compound, space group, system, theory, remark, result
SnWO5, Pmm2, -, HSE06@PBE, -, calculated band gap 2.69 eV
Co3Ag2Cu, P3m1, -, MACE-MPA-0 (machine-learned potential), -, minimum optical phonon frequency ω_min at the Γ point (imaginary modes negative) 22.62 cm⁻¹
MoAs, I41md, -, GGA-PBEsol, -, DOS within ~0.2 eV of EF 0.703 states/eV per atom; mean Fermi speed 3.475 10⁵ m/s; Voigt–Reuss–Hill shear modulus 90.78 GPa; isotropic Young's modulus in the Voigt–Reuss–Hill (VRH) scheme 237.2 GPa; elastic tensor component C11 323.5 GPa; elastic tensor component C12 171.2 GPa
H2PbRu2As2O10, C2/m, -, PET-OMat-S (machine-learned potential), not the ground state, average volume per atom 12.2 Å³ per atom
CrMnV2O8, C2/m, +0.5% biaxial strain in the (001) plane, MACE-MPA-0 (machine-learned potential), -, elastic strain energy 0.371 meV atom⁻¹; average in-plane stress (tensile positive) 0.928 GPa
Pb2NbZrO6, Fm-3m, -, GGA-PBEsol, doubtful: it includes the strain energy of another functional's geometry, formation enthalpy -2.28 eV/atom
GeBiSbTe4, -, "sheet, +2% biaxial strain in its plane", LDA, "doubtful: the k-points may have missed a band edge, or a crossing of bands", ionization potential (IP) 5.60 eV
Ti2N2O, Cmc21, -, GGA-PBEsol, without LO-TO splitting, highest phonon wavenumber at q = 0 (without LO–TO splitting) 870 cm⁻¹